First-principles data

crystal & case & method & remark & K electron valley energy relative to the conduction band bottom in the undoped host [eV] & change on doping of the K conduction-band valley energy relative to EC [eV] & Ev − Ev,K (undoped host) [eV] & Δ depth of the K valence valley below the valence band edge, doped vs. undoped [eV] \\
\hline
I-substituted 2H-MoTe₂ (P63/mmc, 2.08% of Te replaced, N_I = 5.4×10²⁰ cm⁻³) & bulk layered structure, periodically repeated neutral impurities, r2SCAN+rVV10 lattice of the pure host, spin-orbit coupling not included & r2SCAN on r2SCAN+rVV10 geometries & not checked against measurements & 0.139 & 0.031 & 0.071 & -0.006 \\